Computed values

crystal & case & theory & mean distance from N to 3 Si neighbours (for the other of the defect's two N, 64-site cell, one k-point) [Å] & mean distance from N to 3 Si neighbours (for one of the defect's two N, 64-site cell, one k-point) [Å] & net spin moment [μB] \\
\hline
Si & $\mathrm{N_{i}}$–$\mathrm{N_{i}}$ pair, charge 0, C2h symmetry & r²SCAN & 1.739 & 1.739 & 0 \\